Simulation summary

We ran HSE06@PBE on Cs2ZnS2O6 (space group R-3m) and found that its calculated electronic band gap is 5.5 eV. We ran HSE06 on a (001) slab of SiO2 (approx. thickness 8 Å, Hf instead of the outermost Si) and found that its calculated electronic band gap is 2.1 eV. When Hf2SnGeO8 (space group Pm) is calculated with r²SCANh, the calculated electronic band gap is 4.4 eV. We ran HSE06 on Sc2GaBAl4N8 (space group I-4m2) and found that its calculated electronic band gap is 3.9 eV. We ran HSE06@PBE on BeZn2F6 (space group C222) and found that its calculated electronic band gap is 7.4 eV. When HfWN2O2 (space group Pc) is calculated with HSE06@PBE, the calculated electronic band gap is 2.0 eV. As measured, CsCl (CsCl type, Pm-3m) has a band gap of 8.3 eV (mostly low-temperature values). We ran HSE06@PBE on rock-salt CsCl (space group Fm-3m) and found that its calculated electronic band gap is 6.3 eV. When bulk GaP (F-43m) is measured, the band gap is 2.26 eV (approximate). We ran GLLB-SC on the (110) surface of zinc-blende GaP (space group F-43m) (11.5 Å film) and found that its calculated electronic band gap is 2.0 eV. We ran PBEsol+D3(BJ) on a tetragonal SiS2(110) slab (space group I-42d) (slab thickness = 10.0 Å) and found that its calculated electronic band gap is 2.4 eV. We ran PBE on an YAl3N4(11-20) slab (space group P3m1) (slab thickness = 8.2 Å) and found that its calculated electronic band gap is 2.1 eV. We ran PBEsol on a CdZnNCl(11-20) slab (space group R3m) (slab thickness = 5.2 Å) and found that its calculated electronic band gap is 1.0 eV. When a CsInO2(11-20) slab (space group P63/mmc) (slab thickness = 3.4 Å) is calculated with LAK, the calculated electronic band gap is 2.7 eV.